Ta3C in R-3m, no. 166, dilute solid solution of aluminum / r2SCAN / C-site substitutional solution enthalpy of Al 4.40 eV / heat of solution of aluminum on the carbon sublattice at the solubility limit 5.39 eV / ΔV per Al-for-C substitution 12.4 Å³